DFT results

At the r²SCAN level, La2Ag4InAl3 in P-4m2 shows a lanthanum 5d density of states at the Fermi energy per eV per lanthanum atom of 1.27, a lanthanum 4f density of states at the Fermi energy per eV per lanthanum atom of 0.094, a silver 4d density of states at the Fermi energy per eV per silver atom of 0.088, an indium 5s density of states at the Fermi energy per eV per indium atom of 0.034, an indium 5p density of states at the Fermi energy per eV per indium atom of 0.44 and an aluminum 3p density of states at the Fermi energy per eV per aluminum atom of 0.69.
According to r²SCAN, ScCo6Ge4 in P-6m2 has a shear modulus of 75.7 GPa, a Young's modulus of 196 GPa, a Poisson's ratio of 0.29, a calculated density of 8.06 g cm⁻³, a bulk modulus of 155 GPa and a universal anisotropy factor AU of 0.14.
According to r²SCAN, PtAu2In6 in Immm has a Pt–In nearest-neighbor distance of 2.77 Å and an Au–In nearest-neighbor distance of 2.83 Å.
According to r²SCAN, BaPt2In2 in P4/nmm has an electronic DOS at the Fermi energy of 0.54 per eV per atom.